Calculations on a (101) slab of Al$_2$Cu (≈8 Å thick, Cu → Rh substitution at the outermost Cu sites) with r²SCAN yield a D(E) averaged from about 0.2 eV below to about 0.2 eV above E$_F$ of 0.415 states/eV per atom.